DD-r2SCAN gives Ru on Ga's site in wurtzite GaN [P63mc] (net spin 1 μB at charge +2 and 0 μB at charge +1) (remark: such values missed their lab check) an emission width at 0 K (electron capture at charge +2) of 0.42 eV.

HISS gives a vacancy–Mg defect pair (V_C–Mg_Si) in 4H-silicon carbide [P6₃mc] (C_h–Si_k site pair, total magnetization 0 μ_B (q = 0) and 1 μ_B (q = -1)) (remark: such values missed their lab check) an emission width at 0 K (electron capture at charge 0) of 0.37 eV and an emission width at 0 K (hole capture at charge -1) of 0.41 eV.

HISS predicts that Pt on the Hf site in HZO [Pc] (total magnetic moment 0 μB for q = -2 and 1 μB for q = -3, metastable configuration at q = -3) (remark: one charge is never the lowest (negative U); the host also self-traps holes; such values missed their lab check) has an emission width at 0 K (hole capture at charge -3) of 0.65 eV.

DFT (r2SCAN) gives a vacancy of Si in zinc-blende SiGe [F-43m] (an ordered alloy, net spin 3 μB at charge -1 and 2 μB at charge -2) (remark: the spin is unsure; such values missed their lab check) an emission width at 0 K (electron capture at charge -1) of 0.06 eV and an emission width at 0 K (hole capture at charge -2) of 0.09 eV.

DD-r2SCAN gives Zr on Hf's site next to interstitial H in monoclinic HfO2 [P21/c] (net spin 1 μB at charge 0 and 0 μB at charge -1, in a metastable form at charge 0) (remark: one charge is never the lowest (negative U); the host also self-traps holes; such values missed their lab check) an emission width at 0 K (hole capture at charge -1) of 0.59 eV.

HISS gives a vacancy of O in hexagonal La2O3 [P-3m1] (on the O site with 6 La neighbours at a mean 2.73 Å, net spin 1 μB at charge +1 and 0 μB at charge 0) (remark: such values missed their lab check) an emission width at 0 K (electron capture at charge +1) of 0.40 eV.

HISS predicts that Si on the N site in aluminum nitride (net spin moment: 2 μB for charge +1, 1 μB for charge 0) (remark: such values missed their lab check) has an emission width at 0 K (hole capture at charge 0) of 0.50 eV.

DD-r2SCAN gives an O-site vacancy in cubic yttrium oxide (net spin moment: 0 μB for charge +2, 1 μB for charge +1) (remark: the host also self-traps holes; such values missed their lab check) an emission width at 0 K (hole capture at charge +1) of 0.50 eV.

hybrid DFT (HSE06) predicts that Os on the Si site in beta-silicon nitride (net spin moment: 0 μB for charge -2, 1 μB for charge -3) (remark: one charge is never the lowest (negative U); the spin is unsure; such values missed their lab check) has an emission width at 0 K (electron capture at charge -2) of 0.49 eV and an emission width at 0 K (hole capture at charge -3) of 0.55 eV.

DFT (r2SCAN) gives Re on the Zr site in monoclinic zirconia [P2₁/c] (net spin moment: 2 μB for charge +1, 3 μB for charge 0) (remark: a lower electronic state was found; the host also self-traps holes; such values missed their lab check) an emission width at 0 K (hole capture at charge 0) of 0.45 eV.

hybrid DFT (HSE06) predicts that a substitutional Ag dopant in silicon (net spin moment: 2 μB for charge +1, 1 μB for charge 0) (remark: the spin is unsure; such values missed their lab check) has an emission width at 0 K (electron capture at charge +1) of 0.09 eV.

DD-r2SCAN predicts that Zn on the Si site in low quartz (silica) (net spin moment: 2 μB for charge +2, 1 μB for charge +1) (remark: it has rearranged away from the named sites; the same atoms are lower as another defect; the spin is unsure; such values missed their lab check) has an emission width at 0 K (electron capture at charge +2) of 0.63 eV.

hybrid DFT (HSE06) gives Zn at an interstitial site in germanium (net spin moment: 1 μB for charge +1, 0 μB for charge 0) (remark: such values missed their lab check) an emission width at 0 K (electron capture at charge +1) of 0.03 eV and an emission width at 0 K (hole capture at charge 0) of 0.04 eV.